DFT results

1. N4V3Zr3 [R32, no. 155]: HSE06 calculated band gap 0.00 eV